AgRhBa$_{2}$N (P4/mmm); r²SCAN+rVV10; formation energy: -0.52 eV per atom
Sn$_{4}$PtRh$_{3}$Sr$_{2}$ (P$\bar{4}$m2); r2SCAN; formation energy: -0.70 eV per atom
Sn$_{6}$Pd$_{2}$Co (P2$_{1}$/c); r2SCAN; formation energy: -0.11 eV per atom
Na2Rh2GeO6 (C2/m); r2SCAN; formation energy: -1.50 eV per atom